Computed values

| compound | symmetry | functional | enthalpy of mixing ΔH_mix from the Cm end members Hg₂Zn₃S₂Te₃ and Hg₂Mg₃S₂Te₃ [meV atom⁻¹] |
|---|---|---|---|
| Hg4Mg3Zn3S4Te6 | Pm | PBEsol | 6.171 |